First-principles data

Q: What does r2SCAN+rVV10 give for the band of the bend of OH bonded to Si (mixed with the motion of the slab's own bonds; Si-O stretch of OH bonded to Si; the 2nd highest in wavenumber of 3 such; one mode per cell) at the reacting site before the step O-H* + Si(nPr)(OMe)3 → O-Si(OMe)3* + C3H8 on amorphous SiO2 surface with 4.1 OH groups per nm² (1.5 nm² cell) (remark: such values missed their lab check in r2SCAN+rVV10; one small patch, and a learned potential made the glass; less sure, as it couples to atoms that were held)?
A: The harm. freq. is 870 cm-1.